Computed values

When an O atom (bonded to 1 Ga and 2 Zn; 3.14 Å from the defect) at interstitial H (charge -1; as a hydroxyl; nearest metals Zn at 2.4 Å, Zn at 2.5 Å, Zn at 2.6 Å, In at 3.3 Å and Ga at 3.4 Å) in amorphous InGaZnO4 of low density (5.53 g/cm³) is calculated with HSE06 on r²SCAN geometries (remark: such values missed their lab check; a learned potential made the glass; it may ionize in a larger cell; metals trap two of the electrons, and in HSE06 such forms are almost never as stable as charge +1; includes a lasting rearrangement of the glass; the sign means little, as η is near 1), the nuclear quadrupole coupling constant C_Q of ¹⁷O is -4.98 MHz.